Simulation summary

CsRbNa4Ag6P4 in P2/m by HSE => mixing enthalpy with respect to R-3m RbNa₂Ag₃P₂ and R-3m CsNa₂Ag₃P₂ 0.621 meV atom⁻¹